MgCd3Te4 in Cm, Sb substituting for Te (site 3 of 4), 1 in 24 by r²SCAN => computed widest gap near the Fermi level 1.415 eV, computed gap between filled and empty levels 0.000 eV